Relaxed structures from a DFT study of MeOH adsorbed on GaAs(100)-(2×2), ending in As dimers with one H each

They can include metastable forms and reference structures, such as a clean host or a free molecule. Learned potentials proposed many of the starting structures, and made any amorphous part.

A slab (As40CGa32H12O), relaxed in r2SCAN+rVV10 with the first 36 atoms held:
86
Lattice="11.2952 0 0 0 11.2952 0 0 0 31" pbc="T T F"
H 3.93 3.989 5
H 10.189 4.482 5
H 9.578 9.637 5
H 4.541 10.13 5
As 6.582 0.918 6.049
As 1.889 1.906 6.049
As 0.935 6.565 6.049
As 7.537 7.554 6.049
As 3.645 3.647 6.444
As 10.473 4.824 6.444
As 9.293 9.295 6.444
As 4.826 10.472 6.444
Ga 2.819 0.202 7.573
Ga 5.653 2.621 7.573
Ga 0.199 2.83 7.589
Ga 2.625 5.642 7.589
Ga 8.466 5.85 7.573
Ga 0.005 8.269 7.573
Ga 5.846 8.477 7.589
Ga 8.273 11.289 7.589
As 9.883 1.412 8.899
As 7.059 4.236 8.864
As 4.236 7.059 8.899
As 1.412 9.883 8.864
As 4.236 1.412 9.125
As 9.883 7.059 9.125
As 1.412 4.236 9.158
As 7.059 9.883 9.158
Ga 0 0 10.434
Ga 5.648 0 10.434
Ga 2.824 2.824 10.434
Ga 8.471 2.824 10.434
Ga 0 5.648 10.434
Ga 5.648 5.648 10.434
Ga 2.824 8.471 10.434
Ga 8.471 8.471 10.434
As 4.289 4.19 11.837
As 9.832 4.277 11.842
As 9.932 9.843 11.838
As 4.183 9.928 11.84
As 1.452 1.364 11.851
As 7.021 1.461 11.856
As 7.102 7.009 11.851
As 1.369 7.111 11.853
Ga 8.5 0.009 13.122
Ga 11.266 2.811 13.119
Ga 2.846 5.649 13.106
Ga 5.63 8.472 13.108
Ga 5.65 2.848 13.402
Ga 8.469 5.623 13.401
Ga 0.003 8.505 13.398
Ga 2.815 11.271 13.4
As 1.411 4.235 14.434
As 7.058 9.888 14.442
As 9.905 1.39 14.499
As 4.247 7.052 14.466
As 4.23 1.413 14.868
As 7.063 4.233 14.907
As 9.877 7.071 14.865
As 1.408 9.887 14.905
Ga 0.22 5.608 16.049
Ga 8.504 2.573 16.092
Ga 2.578 2.86 16.068
Ga 5.626 5.893 16.096
Ga 2.862 8.236 16.064
Ga 8.231 8.518 16.076
Ga 5.879 11.262 16.07
Ga 11.28 0.216 16.157
As 10.475 3.65 17.215
As 3.645 4.828 17.216
As 4.824 9.289 17.215
As 9.277 10.479 17.244
As 7.531 0.916 17.627
As 0.928 1.933 17.64
As 1.894 6.551 17.586
As 6.573 7.565 17.629
H 1.501 8.895 18.527
H 10.158 4.017 18.648
H 4.484 9.627 18.649
O 1.21 9.817 18.554
H 3.947 4.491 18.659
H 9.563 10.127 18.684
C 1.026 10.165 19.924
H 0.603 11.169 19.941
H 0.336 9.479 20.424
H 1.976 10.175 20.467

A slab (As40CGa32H12O), relaxed in r2SCAN+rVV10 with the first 36 atoms held:
86
Lattice="11.2952 0 0 0 11.2952 0 0 0 31" pbc="T T F"
H 3.93 3.989 5
H 10.189 4.482 5
H 9.578 9.637 5
H 4.541 10.13 5
As 6.582 0.918 6.049
As 1.889 1.906 6.049
As 0.935 6.565 6.049
As 7.537 7.554 6.049
As 3.645 3.647 6.444
As 10.473 4.824 6.444
As 9.293 9.295 6.444
As 4.826 10.472 6.444
Ga 2.819 0.202 7.573
Ga 5.653 2.621 7.573
Ga 0.199 2.83 7.589
Ga 2.625 5.642 7.589
Ga 8.466 5.85 7.573
Ga 0.005 8.269 7.573
Ga 5.846 8.477 7.589
Ga 8.273 11.289 7.589
As 9.883 1.412 8.899
As 7.059 4.236 8.864
As 4.236 7.059 8.899
As 1.412 9.883 8.864
As 4.236 1.412 9.125
As 9.883 7.059 9.125
As 1.412 4.236 9.158
As 7.059 9.883 9.158
Ga 0 0 10.434
Ga 5.648 0 10.434
Ga 2.824 2.824 10.434
Ga 8.471 2.824 10.434
Ga 0 5.648 10.434
Ga 5.648 5.648 10.434
Ga 2.824 8.471 10.434
Ga 8.471 8.471 10.434
As 4.289 4.191 11.839
As 9.835 4.276 11.838
As 9.934 9.842 11.842
As 4.183 9.929 11.837
As 1.451 1.363 11.856
As 7.02 1.46 11.851
As 7.102 7.008 11.853
As 1.369 7.11 11.851
Ga 8.5 0.012 13.12
Ga 11.267 2.815 13.122
Ga 2.842 5.647 13.108
Ga 5.625 8.47 13.107
Ga 5.657 2.848 13.4
Ga 8.469 5.614 13.399
Ga 0.003 8.496 13.4
Ga 2.822 11.271 13.402
As 1.414 4.231 14.441
As 7.06 9.884 14.434
As 9.863 1.433 14.499
As 4.227 7.066 14.467
As 4.241 1.41 14.868
As 7.064 4.231 14.906
As 9.889 7.049 14.865
As 1.409 9.886 14.907
Ga 8.251 8.511 16.049
Ga 11.263 0.25 16.092
Ga 2.592 2.856 16.069
Ga 0.241 5.601 16.075
Ga 5.61 5.881 16.067
Ga 2.846 8.225 16.096
Ga 5.892 11.259 16.068
Ga 8.487 2.607 16.157
As 10.491 3.64 17.243
As 3.646 4.829 17.216
As 4.828 9.29 17.217
As 9.292 10.469 17.215
As 7.542 0.891 17.64
As 0.94 1.907 17.627
As 1.898 6.553 17.628
As 6.578 7.566 17.586
O 7.281 4.313 18.565
H 3.983 4.487 18.65
H 6.989 5.236 18.55
H 9.608 10.102 18.648
H 10.207 3.994 18.682
H 4.525 9.626 18.659
H 7.87 2.93 19.929
C 7.486 3.95 19.928
H 8.215 4.605 20.414
H 6.55 3.972 20.494

A slab (As40CGa32H12O), relaxed in r2SCAN+rVV10 with the first 36 atoms held:
86
Lattice="11.2952 0 0 0 11.2952 0 0 0 31" pbc="T T F"
H 3.93 3.989 5
H 10.189 4.482 5
H 9.578 9.637 5
H 4.541 10.13 5
As 6.582 0.918 6.049
As 1.889 1.906 6.049
As 0.935 6.565 6.049
As 7.537 7.554 6.049
As 3.645 3.647 6.444
As 10.473 4.824 6.444
As 9.293 9.295 6.444
As 4.826 10.472 6.444
Ga 2.819 0.202 7.573
Ga 5.653 2.621 7.573
Ga 0.199 2.83 7.589
Ga 2.625 5.642 7.589
Ga 8.466 5.85 7.573
Ga 0.005 8.269 7.573
Ga 5.846 8.477 7.589
Ga 8.273 11.289 7.589
As 9.883 1.412 8.899
As 7.059 4.236 8.864
As 4.236 7.059 8.899
As 1.412 9.883 8.864
As 4.236 1.412 9.125
As 9.883 7.059 9.125
As 1.412 4.236 9.158
As 7.059 9.883 9.158
Ga 0 0 10.434
Ga 5.648 0 10.434
Ga 2.824 2.824 10.434
Ga 8.471 2.824 10.434
Ga 0 5.648 10.434
Ga 5.648 5.648 10.434
Ga 2.824 8.471 10.434
Ga 8.471 8.471 10.434
As 4.285 4.195 11.838
As 9.83 4.281 11.84
As 9.936 9.838 11.837
As 4.185 9.924 11.842
As 1.454 1.362 11.851
As 7.017 1.464 11.853
As 7.099 7.011 11.852
As 1.373 7.109 11.856
Ga 8.494 0.002 13.107
Ga 11.277 2.824 13.108
Ga 2.852 5.656 13.122
Ga 5.619 8.459 13.119
Ga 5.651 2.857 13.399
Ga 8.462 5.623 13.4
Ga 0.002 8.496 13.402
Ga 2.821 11.271 13.4
As 1.411 4.239 14.441
As 7.059 9.882 14.434
As 9.892 1.406 14.467
As 4.256 7.039 14.499
As 4.23 1.422 14.865
As 7.056 4.24 14.906
As 9.878 7.061 14.868
As 1.415 9.881 14.907
Ga 5.868 11.255 16.05
Ga 11.273 0.246 16.096
Ga 8.508 2.59 16.068
Ga 2.584 2.871 16.075
Ga 0.233 5.615 16.069
Ga 2.856 8.221 16.092
Ga 8.227 8.507 16.068
Ga 5.631 5.864 16.156
As 10.474 3.642 17.215
As 3.63 4.832 17.243
As 4.828 9.297 17.216
As 9.292 10.476 17.217
As 7.541 0.903 17.587
As 0.927 1.918 17.628
As 1.884 6.563 17.626
As 6.577 7.579 17.64
H 7.13 3.227 18.564
H 10.141 3.985 18.65
O 6.828 4.146 18.577
H 4.511 9.663 18.648
H 3.915 4.478 18.682
H 9.595 10.139 18.659
C 6.617 4.51 19.939
H 6.251 5.535 19.94
H 5.874 3.866 20.419
H 7.549 4.47 20.513

A slab (As40CGa32H12O), relaxed in r2SCAN+rVV10 with the first 36 atoms held:
86
Lattice="11.2952 0 0 0 11.2952 0 0 0 31" pbc="T T F"
H 3.93 3.989 5
H 10.189 4.482 5
H 9.578 9.637 5
H 4.541 10.13 5
As 6.582 0.918 6.049
As 1.889 1.906 6.049
As 0.935 6.565 6.049
As 7.537 7.554 6.049
As 3.645 3.647 6.444
As 10.473 4.824 6.444
As 9.293 9.295 6.444
As 4.826 10.472 6.444
Ga 2.819 0.202 7.573
Ga 5.653 2.621 7.573
Ga 0.199 2.83 7.589
Ga 2.625 5.642 7.589
Ga 8.466 5.85 7.573
Ga 0.005 8.269 7.573
Ga 5.846 8.477 7.589
Ga 8.273 11.289 7.589
As 9.883 1.412 8.899
As 7.059 4.236 8.864
As 4.236 7.059 8.899
As 1.412 9.883 8.864
As 4.236 1.412 9.125
As 9.883 7.059 9.125
As 1.412 4.236 9.158
As 7.059 9.883 9.158
Ga 0 0 10.434
Ga 5.648 0 10.434
Ga 2.824 2.824 10.434
Ga 8.471 2.824 10.434
Ga 0 5.648 10.434
Ga 5.648 5.648 10.434
Ga 2.824 8.471 10.434
Ga 8.471 8.471 10.434
As 4.289 4.191 11.837
As 9.832 4.277 11.842
As 9.932 9.842 11.838
As 4.183 9.929 11.839
As 1.452 1.364 11.851
As 7.021 1.461 11.856
As 7.102 7.009 11.851
As 1.369 7.111 11.853
Ga 8.5 0.009 13.122
Ga 11.267 2.812 13.12
Ga 2.846 5.649 13.107
Ga 5.63 8.472 13.108
Ga 5.65 2.848 13.402
Ga 8.469 5.623 13.401
Ga 0.003 8.505 13.398
Ga 2.815 11.271 13.4
As 1.411 4.235 14.434
As 7.058 9.888 14.441
As 9.904 1.391 14.499
As 4.245 7.053 14.467
As 4.231 1.414 14.868
As 7.062 4.233 14.907
As 9.877 7.07 14.865
As 1.408 9.888 14.906
Ga 0.221 5.609 16.049
Ga 8.504 2.574 16.092
Ga 2.58 2.861 16.068
Ga 5.625 5.894 16.096
Ga 2.862 8.239 16.067
Ga 8.232 8.518 16.075
Ga 5.88 11.263 16.069
Ga 11.28 0.217 16.157
As 10.475 3.651 17.215
As 3.644 4.83 17.217
As 4.826 9.29 17.216
As 9.277 10.479 17.243
As 7.532 0.916 17.627
As 0.929 1.933 17.64
As 1.893 6.553 17.586
As 6.574 7.566 17.628
H 1.488 8.889 18.548
H 10.159 4.017 18.648
H 4.489 9.632 18.649
O 1.199 9.812 18.563
H 3.947 4.493 18.66
H 9.561 10.124 18.682
C 1 10.178 19.926
H 0.618 11.198 19.928
H 0.271 9.525 20.416
H 1.938 10.155 20.489
